DFT results

With r²SCAN, we obtain for cubic IrCoCuAl (F-43m, No. 216) a magnetic moment per atom of 0.36 μB per atom.

With PBEsol, we obtain for rhombohedral Fe5Mn3Pt2 (R-3m, No. 166) a magnetic moment per atom of 1.79 μB per atom.

Calculations on tetragonal TlCdVF6 (P42nm, No. 102) with PBE+U yield a magnetic moment per atom of 0.22 μB per atom.

With r²SCAN, we obtain for cubic perovskite BaCrO3 (remark: not the ground state) a magnetic moment per atom of 0.40 μB per atom.

Calculations on monoclinic MnFe2 (C2/m, No. 12) (+1.5% biaxial strain in the (001) plane, other dimensions held) with PBEsol yield a magnetic moment per atom of 0.00 μB per atom.

Calculations on hexagonal CrWN2 (P-6m2, No. 187) (-1% biaxial strain in the (0001) plane) with revPBE yield a magnetic moment per atom of 0.25 μB per atom.

Calculations on Mn3FePd3Ni (Imm2) (-1.5% uniaxial strain along [100]) with AM05 (remark: not the ground state) yield a magnetic moment per atom of 1.99 μB per atom.

Calculations on rhombohedral NiO (R-3m, No. 166) with revTPSS yield a magnetic moment per atom of 0.00 μB per atom.